Computed values

| Crystal | Space group | Case | Functional | Result |
|---|---|---|---|---|
| In3Nd5Ca | P-62m, #189 | (10-10)-oriented surface | RPBE | energy of hydrogen adsorption with the revised Perdew–Burke–Ernzerhof (RPBE) functional -0.96 eV |
| NbW2MoB4 | Amm2 | (211) surface | RPBE | energy of hydrogen adsorption with the revised Perdew–Burke–Ernzerhof (RPBE) functional -0.26 eV; energy of nitrogen adsorption with the revised Perdew–Burke–Ernzerhof (RPBE) functional -1.19 eV; RPBE adsorption energy of H relative to that of N 0.926 eV |
| Ir4Fe | I4/m, #87 | (121)-oriented surface | RPBE | energy of hydrogen adsorption with the revised Perdew–Burke–Ernzerhof (RPBE) functional -0.423 eV; CO adsorption energy using the revised PBE functional of Hammer, Hansen and Nørskov -1.85 eV; relative adsorption energy Ead(H) − Ead(CO) at the RPBE level 1.43 eV |
| Ga3Ni2Sr3 | C2/m, #12 | - | RPBE | energy of hydrogen adsorption with the revised Perdew–Burke–Ernzerhof (RPBE) functional -0.46 eV |